* antiperovskite Sr3SnO, F-for-O substitution (F_O), 1 out of 7: PBEsol substitutional energy 0.60 eV
* beta-AgAlO2, Nb-for-Al substitution (Nb_Al), 1 out of 8: OFR2 (remark: doubtful: it includes the strain energy of another functional's geometry) substitutional energy 1.74 eV
* calcium tantalum arsenide (CaTaAs2) (space group R-3m, #166), Ba-for-Ca substitution (Ba_Ca), 1 out of 7: r2SCAN substitutional energy 0.76 eV
* In3AlAs2Sb2 (space group Pmm2), Sn substituting for As (next to 4 In), 1 in 8: r2SCAN substitutional energy 1.41 eV
* In5Al2P7 (space group P1), Cd substituting for In (site 3 of 5), 1 in 10: HSE06 substitutional energy 1.45 eV
* MgCd7Te8 (space group Fmm2), Sb substituting for Te (site 1 of 4), 1 in 24: LDA (remark: doubtful: it includes the strain energy of another functional's geometry) substitutional energy 1.48 eV
* Mn5Si3-type Nb5Si3, K-for-Nb substitution (K_Nb) (8-fold site), 1 out of 20: PET-OMat-S (machine-learned potential) substitutional energy 6.10 eV
* Ga4Al3As7 (space group Imm2), S substituting for As (site 4 of 7), 1 in 14: LDA (remark: doubtful: it includes the strain energy of another functional's geometry) substitutional energy 0.19 eV
* Na2Ca2C3O9 (space group Amm2, #38), B-for-C substitution (B_C) (site 1 of 2), 1 out of 6: HSE06 substitutional energy -0.11 eV
* Ge2Si5C5 (space group P3m1, #156), Sn-for-Si substitution (Sn_Si) (site 3 of 5), 1 out of 20: PBEsol substitutional energy 0.44 eV
* GeS2 (space group I-42d, #122), Pd-for-Ge substitution (Pd_Ge), 1 out of 10: r2SCAN+rVV10 substitutional energy 2.77 eV
* Al2PAs (space group P-6m2), S substituting for As, 1 in 9: PBEsol substitutional energy -1.40 eV
* Y3InN2 (space group P63/mmc), Bi substituting for Y (3-fold site), 1 in 18: r2SCAN substitutional energy 2.56 eV
* MgCN2 (space group R-3m, #166), Cd-for-Mg substitution (Cd_Mg), 1 out of 8: r2SCAN substitutional energy 3.14 eV
* TlSe-type InGaTe2 (space group I4/mcm), Co substituting for In, 1 in 8: MACE-MPA-0 (machine-learned potential) (remark: doubtful: the cell's symmetry or starting geometry may have kept it from a lower structure) substitutional energy 3.04 eV
* titanium iridium silicide (Ti3Ir2Si3) (space group Cmcm, #63), Ag-for-Ir substitution (Ag_Ir), 1 out of 12: r2SCAN+D3(BJ) substitutional energy 2.44 eV